Computed values

Compound & Symmetry & System & Functional & Remark & Result \\
\hline
SrTaP2O8 & C2/m & +1% biaxial strain in the (001) plane & PET-OMAD-S (machine-learned potential) & - & ΔE vs. the undeformed cell 1.083 meV/atom; mean biaxial stress (tension positive) 1.294 GPa \\
LiLuC$_{2}$O$_{6}$ & R$\bar{3}$ & +2.4% uniaxial strain along [0001], other dimensions held & r2SCAN+D4 & - & ΔE vs. the undeformed cell 1.740 meV/atom; uniaxial stress (tension positive) 2.192 GPa \\
rock-salt tin monotelluride & - & +2% uniaxial strain along [110] & LDA & - & ΔE vs. the undeformed cell 2.325 meV/atom; uniaxial stress (tension positive) 1.225 GPa \\
beta-barium fluorozirconate & - & +3% biaxial strain in the (001) plane & LDA & doubtful: it relaxed to a cell whose proportions differ from the given one's by over 8% & ΔE vs. the undeformed cell 13.62 meV/atom; mean biaxial stress (tension positive) 5.172 GPa \\
thortveitite-type indium digermanate & - & +2.4% shear strain between [100] and [010] & r²SCAN & - & ΔE vs. the undeformed cell 1.179 meV/atom; shear stress 1.213 GPa \\
PbSn$_{4}$SeTe$_{4}$ & I4mm & +2% biaxial strain in the (100) plane & PBEsol & - & ΔE vs. the undeformed cell 5.641 meV/atom; mean biaxial stress (tension positive) 1.325 GPa \\
27R-carborundum & - & +0.8% biaxial strain in the (0001) plane & r²SCAN & - & ΔE vs. the undeformed cell 2.532 meV/atom; mean biaxial stress (tension positive) 4.833 GPa \\
GaAl$_{3}$N$_{3}$As & P3m1 & -2.4% biaxial strain in the (0001) plane, other dimensions held & LDA & doubtful & ΔE vs. the undeformed cell 15.60 meV/atom \\
hexagonal-diamond Ge & P63/mmc & +3% shear strain between [0001] and [11-20] & rSCAN & - & ΔE vs. the undeformed cell 2.847 meV/atom; shear stress 1.315 GPa \\
CdZn$_{4}$S$_{3}$Te$_{2}$ & R3m & +1.5% biaxial strain in the (11-20) plane & r²SCAN & - & ΔE vs. the undeformed cell 3.694 meV/atom; mean biaxial stress (tension positive) 1.617 GPa \\
MgHgTe2 & P-4m2 & +0.5% biaxial strain in the (001) plane & BLYP & - & ΔE vs. the undeformed cell 0.159 meV/atom; mean biaxial stress (tension positive) 0.138 GPa \\
Ag$_{5}$Sn & P$\bar{6}$2m & -2% biaxial strain in the (0001) plane & HSE06 & doubtful & ΔE vs. the undeformed cell 8.156 meV/atom \\
La4AlGa3 & Cm & +1% biaxial strain in the (001) plane & CHGNet 0.3.0 (machine-learned potential) & doubtful: it relaxed to a cell whose proportions differ from the given one's by over 8% & ΔE vs. the undeformed cell 0.702 meV/atom; mean biaxial stress (tension positive) 0.352 GPa \\
WSnO4 & Pnna & +2.25% biaxial strain in the (100) plane & PBEsol & - & ΔE vs. the undeformed cell 7.239 meV/atom; mean biaxial stress (tension positive) 3.627 GPa \\
Al$_{2}$Se$_{5}$ & I4/m & +1% uniaxial strain along [100] & PET-MAD-S 1.6 (machine-learned potential) & - & ΔE vs. the undeformed cell 0.346 meV/atom; uniaxial stress (tension positive) 0.456 GPa \\
AlRhF$_{6}$ & R$\bar{3}$ & +3% uniaxial strain along [1-100], other dimensions held & PBEsol & - & ΔE vs. the undeformed cell 2.985 meV/atom; uniaxial stress (tension positive) 2.798 GPa \\